## ScGe₂SbSeS₄ (space group Cm, #8)
HSE results
remark: doubtful: the cell and its end members may not have kept one structure
formation energy referenced to the Cm phases of ScGe₂SbSe₅ and ScGe₂SbS₅: 5.221 meV per atom